Computed values

BaCaO2 (Pnma), K on Ba's site by r2SCAN with HSE06 band edges (remark: further charges may be stable) => emission width at 300 K (electron capture at charge 0) 0.52 eV
(10-10)-oriented cesium magnesium tribromide surface (P63/mmc, hexagonal), CsBr-terminated, with 2 Br beneath by r2SCAN+rVV10 => surface energy 0.2 J/m²
Ag2HgGeSe3S (Cm, monoclinic), Se vacancy defect, 2a site (0.68, 0, 0.22), most favorable growth conditions for the defect by r2SCAN+rVV10 with HSE06 band edges (remark: further charges may be stable) => formation energy with Fermi level in mid gap 1.27 eV
CdInAsS (R3m), C on As's site, in the growth that favours it most by r2SCAN+rVV10 with HSE06 band edges => formation energy with Fermi level at valence band top (charge 0) 3.05 eV, formation energy with Fermi level at valence band top (charge -1) 3.08 eV